ωB97M-V/SMD//B3LYP-D4 with no outer waters predicts that ZrCl₂(OH)₃(H₂O)⁻ (aq) (oct., spin mult. 1) has a HOMO energy of -9.620 eV, a LUMO energy (may be a diffuse state) of 0.613 eV, a continuum solvation energy of -295.8 kJ/mol and a dipole moment (about the center of mass) of 7.35 D.
ωB97M-V/SMD//B3LYP-D4 with no outer waters gives Zr(C₂H₄NO₂)(OH)₄⁻ (aq) (distorted octahedral, singlet, ligand bound by 1 amine N and 1 carboxyl O; ligand, in any protonation state: glycinate) a HOMO energy of -9.940 eV, a LUMO energy (may be a diffuse state) of 0.760 eV, a continuum solvation energy of -327.3 kJ/mol and a dipole moment (about the center of mass) of 9.74 D.
ωB97M-V/SMD//B3LYP-D4 with no outer waters gives aqueous-phase [NbO(O₂)(OH)(H₂O)₃] (distorted pentagonal bipyramidal, singlet, ligand bound by 2 O; ligand, in any protonation state: peroxide) a HOMO energy of -9.162 eV, a LUMO energy (may be a diffuse state) of 0.630 eV, a continuum solvation energy of -217.3 kJ/mol and a dipole moment of 14.41 D.
ωB97M-V/SMD//B3LYP-D4 with no outer waters predicts that [In(HS)(H₂O)₅]²⁺(aq) (distorted octahedral, singlet; ligand, in any protonation state: sulfide) has a HOMO energy of -9.534 eV, a LUMO energy (may be a diffuse state) of -0.136 eV, a continuum solvation energy of -970.1 kJ/mol and a dipole moment (about the center of mass) of 13.06 D.
ωB97M-V/SMD//B3LYP-D4 with no outer waters predicts that the hydrated C₂H₃O₃⁻ ion in solution (singlet, protonated at alcohol O; ligand, in any protonation state: glycolate) has a HOMO energy of -9.663 eV, a LUMO energy (may be a diffuse state) of 1.121 eV, a continuum solvation energy of -275.6 kJ/mol and a dipole moment (about the center of mass) of 4.49 D.
ωB97M-V/SMD//B3LYP-D4 with no outer waters predicts that aqueous [Zn(C3H2O4)(OH)(H2O)3]⁻ (distorted trigonal bipyramidal, singlet, ligand bound by 1 carboxyl O; ligand, in any protonation state: malonate) has a HOMO energy of -9.640 eV, a LUMO energy (may be a diffuse state) of 0.572 eV, a continuum solvation energy of -329.7 kJ/mol and a dipole moment (about the center of mass) of 10.34 D.
ωB97M-V/SMD//B3LYP-D4 with no outer waters gives [Ru(NH₃)₆]³⁺ in aqueous solution (six-coordinate octahedral, total spin 1/2) a HOMO energy of -10.002 eV, a LUMO energy (may be a diffuse state) of -1.387 eV, a continuum solvation energy of -1793.8 kJ/mol and a dipole moment (about the center of mass) of 0.01 D.
ωB97M-V/SMD//B3LYP-D4 with no outer waters gives aqueous-phase [TaCl(OH)₄(H₂O)] (oct., spin mult. 1) a HOMO energy of -10.162 eV, a LUMO energy (may be a diffuse state) of 0.640 eV, a continuum solvation energy of -120.4 kJ/mol and a dipole moment of 7.53 D.
ωB97M-V/SMD//B3LYP-D4 with no outer waters predicts that aqueous [Zn(SO4)(H2O)5] (octahedral, singlet, ligand bound by 1 sulfuryl O; ligand, in any protonation state: sulfate) has a HOMO energy of -9.878 eV, a LUMO energy (may be a diffuse state) of 0.435 eV, a continuum solvation energy of -349.0 kJ/mol and a dipole moment of 28.10 D.
ωB97M-V/SMD//B3LYP-D4 with no outer waters predicts that [Ru(C₆H₈N₃O₂)(H₂O)₃]²⁺(aq) (octahedral, doublet, ligand bound by 1 amine N, 1 carboxyl O and 1 ring N, protonated at ring N; ligand, in any protonation state: L-histidinate) has a HOMO energy of -9.366 eV, a LUMO energy (may be a diffuse state) of -1.360 eV, a continuum solvation energy of -928.3 kJ/mol and a dipole moment (about the center of mass) of 19.71 D.
ωB97M-V/SMD//B3LYP-D4 with no outer waters predicts that aqueous [InCl4(H2O)2]⁻ (distorted octahedral, singlet) has a HOMO energy of -9.952 eV, a LUMO energy (may be a diffuse state) of 0.178 eV, a continuum solvation energy of -261.8 kJ/mol and a dipole moment (about the center of mass) of 11.79 D.
ωB97M-V/SMD//B3LYP-D4 with no outer waters predicts that [Ru(C₆H₅O₂)(H₂O)₄]²⁺(aq) (octahedral, doublet, ligand bound by 1 phenolic O and 1 phenolic OH, protonated at coordinated phenolic O; ligand, in any protonation state: catecholate) has a HOMO energy of -8.474 eV, a LUMO energy (may be a diffuse state) of -1.365 eV, a continuum solvation energy of -907.9 kJ/mol and a dipole moment (about the center of mass) of 19.39 D.
ωB97M-V/SMD//B3LYP-D4 with no outer waters gives [Ni(CH₂N₅)(H₂O)₅]⁺ dissolved in water (octahedral, triplet, ligand bound by 1 ring N; ligand, in any protonation state: 5-aminotetrazolate) a HOMO energy of -9.476 eV, a LUMO energy (may be a diffuse state) of 0.516 eV, a continuum solvation energy of -382.2 kJ/mol and a dipole moment (about the center of mass) of 14.24 D.
ωB97M-V/SMD//B3LYP-D4 with no outer waters gives aqueous-phase [SbF₂(OH)(H₂O)₂] (spin singlet, distorted square-pyramidal coordination) a HOMO energy of -10.187 eV, a LUMO energy (may be a diffuse state) of 0.783 eV, a continuum solvation energy of -151.6 kJ/mol and a dipole moment of 13.25 D.
ωB97M-V/SMD//B3LYP-D4 with no outer waters gives aqueous-phase [Cu(CH₂N₅)(H₂O)] (linear, singlet, ligand bound by 1 ring N; ligand, in any protonation state: 5-aminotetrazolate) a HOMO energy of -8.727 eV, a LUMO energy (may be a diffuse state) of 0.594 eV, a continuum solvation energy of -152.6 kJ/mol and a dipole moment of 17.61 D.
ωB97M-V/SMD//B3LYP-D4 with no outer waters predicts that [Ru(NO₂)(H₂O)₅]²⁺(aq) (octahedral, doublet, ligand bound by 1 N; ligand, in any protonation state: nitrite) has a HOMO energy of -10.700 eV, a LUMO energy (may be a diffuse state) of -1.780 eV, a continuum solvation energy of -1028.2 kJ/mol and a dipole moment (about the center of mass) of 15.87 D.
ωB97M-V/SMD//B3LYP-D4 with no outer waters predicts that [Ga(CHO₂)(H₂O)₅]²⁺(aq) (octahedral, singlet, ligand bound by 1 carboxyl O; ligand, in any protonation state: formate) has a HOMO energy of -11.066 eV, a LUMO energy (may be a diffuse state) of 0.233 eV, a continuum solvation energy of -1018.6 kJ/mol and a dipole moment (about the center of mass) of 15.82 D.
ωB97M-V/SMD//B3LYP-D4 with no outer waters gives [Fe(H₂NSO₃)(H₂O)₅]²⁺(aq) (octahedral, sextet, ligand bound by 1 sulfuryl O; ligand, in any protonation state: sulfamate) a HOMO energy of -11.251 eV, a LUMO energy (may be a diffuse state) of -2.447 eV, a continuum solvation energy of -1008.4 kJ/mol and a dipole moment (about the center of mass) of 23.61 D.
ωB97M-V/SMD//B3LYP-D4 with no outer waters predicts that [Ru(C₄H₅NO₄)(H₂O)₃]⁺ dissolved in water (octahedral, doublet, ligand bound by 1 amine N and 2 carboxyl O; ligand, in any protonation state: iminodiacetate) has a HOMO energy of -9.646 eV, a LUMO energy (may be a diffuse state) of -1.044 eV, a continuum solvation energy of -482.5 kJ/mol and a dipole moment (about the center of mass) of 22.83 D.
ωB97M-V/SMD//B3LYP-D4 with no outer waters gives aqueous [RuF3(H2O)3] (octahedral, doublet) a HOMO energy of -8.827 eV, a LUMO energy (may be a diffuse state) of -0.105 eV, a continuum solvation energy of -233.3 kJ/mol and a dipole moment of 13.07 D.
ωB97M-V/SMD//B3LYP-D4 with no outer waters gives aqueous-phase [Zr(H₃SiO₄)₂(OH)₂(H₂O)₃] (pentagonal bipyramidal, singlet, ligand bound by 2 O, protonated at O ×6; ligand, in any protonation state: silicate) a HOMO energy of -10.676 eV, a LUMO energy (may be a diffuse state) of 0.445 eV, a continuum solvation energy of -252.9 kJ/mol and a dipole moment of 19.98 D.
ωB97M-V/SMD//B3LYP-D4 with no outer waters predicts that aqueous [RuO(OH)4] (distorted square pyramidal, singlet) has a HOMO energy of -11.274 eV, a LUMO energy (may be a diffuse state) of -1.442 eV, a continuum solvation energy of -49.8 kJ/mol and a dipole moment of 0.60 D.
ωB97M-V/SMD//B3LYP-D4 with no outer waters predicts that aqueous C6H11N3O2²⁺ (singlet, protonated at amine N, carboxyl O and ring N ×2; ligand, in any protonation state: L-histidinate) has a HOMO energy of -9.946 eV, a LUMO energy (may be a diffuse state) of 0.711 eV, a continuum solvation energy of -863.5 kJ/mol and a dipole moment (about the center of mass) of 9.39 D.
ωB97M-V/SMD//B3LYP-D4 with no outer waters predicts that [SnF₃(H₂O)₃]⁺ dissolved in water (oct., spin mult. 1) has a HOMO energy of -13.365 eV, a LUMO energy (may be a diffuse state) of -0.303 eV, a continuum solvation energy of -412.6 kJ/mol and a dipole moment (about the center of mass) of 11.46 D.
ωB97M-V/SMD//B3LYP-D4 with no outer waters gives [HfCl(OH)(H₂O)₆]²⁺(aq) (dodecahedral geometry, singlet state) a HOMO energy of -10.715 eV, a LUMO energy (may be a diffuse state) of 0.337 eV, a continuum solvation energy of -984.1 kJ/mol and a dipole moment (about the center of mass) of 15.74 D.
ωB97M-V/SMD//B3LYP-D4 with no outer waters gives aqueous [Hf(C5H7O2)(OH)3(H2O)] (distorted octahedral, singlet, ligand bound by 2 carbonyl O; ligand, in any protonation state: acetylacetonate) a HOMO energy of -9.082 eV, a LUMO energy (may be a diffuse state) of 0.429 eV, a continuum solvation energy of -139.5 kJ/mol and a dipole moment of 12.83 D.
ωB97M-V/SMD//B3LYP-D4 with no outer waters gives [Ru(CH₃O₃S)(H₂O)₅]²⁺(aq) (octahedral, doublet, ligand bound by 1 sulfuryl O; ligand, in any protonation state: methanesulfonate) a HOMO energy of -10.375 eV, a LUMO energy (may be a diffuse state) of -1.628 eV, a continuum solvation energy of -1067.7 kJ/mol and a dipole moment (about the center of mass) of 24.95 D.
ωB97M-V/SMD//B3LYP-D4 with no outer waters gives aqueous-phase [Co(C₅H₇O₂)(OH)(H₂O)₂] (trigonal bipyramidal, quartet, ligand bound by 2 carbonyl O; ligand, in any protonation state: acetylacetonate) a HOMO energy of -8.706 eV, a LUMO energy (may be a diffuse state) of 0.680 eV, a continuum solvation energy of -120.3 kJ/mol and a dipole moment of 7.03 D.
ωB97M-V/SMD//B3LYP-D4 with no outer waters predicts that aqueous [Al(OH)(H2O)5]²⁺ (octahedral, singlet) has a HOMO energy of -10.980 eV, a LUMO energy (may be a diffuse state) of 0.263 eV, a continuum solvation energy of -978.7 kJ/mol and a dipole moment (about the center of mass) of 7.22 D.
ωB97M-V/SMD//B3LYP-D4 with no outer waters predicts that [MnCl₂(H₂O)₄]⁺ dissolved in water (oct., mult. = 5) has a HOMO energy of -10.965 eV, a LUMO energy (may be a diffuse state) of -2.759 eV, a continuum solvation energy of -311.8 kJ/mol and a dipole moment (about the center of mass) of 4.62 D.
ωB97M-V/SMD//B3LYP-D4 with no outer waters predicts that [Co(C₂H₂N₃)(H₂O)₅]⁺ dissolved in water (octahedral, quartet, ligand bound by 1 ring N; ligand, in any protonation state: 1,2,4-triazole) has a HOMO energy of -9.431 eV, a LUMO energy (may be a diffuse state) of 0.488 eV, a continuum solvation energy of -368.5 kJ/mol and a dipole moment (about the center of mass) of 15.53 D.
ωB97M-V/SMD//B3LYP-D4 with no outer waters predicts that aqueous [SnCl3(OH)(H2O)2] (octahedral, singlet) has a HOMO energy of -10.728 eV, a LUMO energy (may be a diffuse state) of -0.415 eV, a continuum solvation energy of -137.1 kJ/mol and a dipole moment of 13.04 D.